Crystal  Symmetry  Case  Functional  Remark  Mean phonon-defect scattering rate (0.5 THz) [ns⁻¹]
ZnInGaO4  R3m, rhombohedral  vacancy on the O sublattice, ordered configuration, O site (1 Zn, 3 In neighbors), charge state q = 0, n_def = 1 × 10²⁰ cm⁻³  HSE06 (partly with r2SCAN force constants) + T-matrix and Boltzmann transport  the same calculation in r2SCAN missed its lab check; the real, disordered material conducts heat much less well; a lower structure may have been missed; this charge state may not be the stable one  0.086